Computed values

When BiLuBa₂O₆ in R3̄ is calculated with DFT (LDA), the calculated smallest direct gap is 1.958 eV.
We ran PET-OMAD-S (machine-learned potential) on alpha-Al₄SiC₄ ((0001) biaxial strain, ε = +1.5%) and found that its energy relative to the unstrained cell is 6.870 meV/atom and its mean in-plane stress, positive in tension is 6.364 GPa.
We ran r2SCAN+rVV10 on CuSiO₃ (copper metasilicate) in Pmma ((001) biaxial strain, ε = -0.5%) (remark: not the ground state) and found that its largest spin moment on one atom is 0.695 μB.
When BiCsF₄ in P4/mmm is calculated with DFT (LDA), the lowest optical phonon at the zone centre (negative if imaginary) is 65.52 cm⁻¹.
We ran DFT-PBEsol on Al₂Ga₂BN₅ in R3m and found that its energy of formation is -0.86 eV/atom.
When ordered Sc₀.₈₇₅Ga₀.₁₂₅N in Cmmm is calculated with DFT-PBEsol, the lowest optical phonon at the zone centre (negative if imaginary) is 119.1 cm⁻¹, the mean lattice thermal conductivity at 300 K is 8.816 W/(m K) and the mean lattice thermal conductivity at 300 K with a single isotope of each element is 8.824 W/(m K).
When HfPd5 in P2/m is calculated with DFT-r2SCAN, the lattice constant a is 3.996 Å, the lattice constant b is 3.991 Å, the lattice constant c is 6.184 Å, the density is 12.64 g/cm³, the mean distance to the nearest neighbour is 2.773 Å and the mean distance from Hf to its 12 nearest neighbours is 2.793 Å.
We ran PET-OMat-S (machine-learned potential) on NiZrTi₂ in P4/mmm and found that its bulk modulus is 116 GPa.
We ran rev-vdW-DF2 on In2C3N6 in R-3c and found that its energy of formation is 0.00 eV/atom.
When Cd₃Mg₃Se₂Te₄ in P3m1 ((0001) biaxial strain, ε = +1%) is calculated with RS-DDH, the calculated smallest direct gap is 1.993 eV.
When MnSrAs in P4/nmm is calculated with HSE06+D3(BJ) (remark: not the ground state; doubtful: it relaxed to a cell whose proportions differ from the given one's by over 8%; without LO-TO splitting), the top optical phonon is 208 cm-1.
When TiSnGe₂Te₂ in P4mm is calculated with DFT-PBEsol, the density of states within about 0.2 eV of the Fermi level is 0.435 states/eV per atom.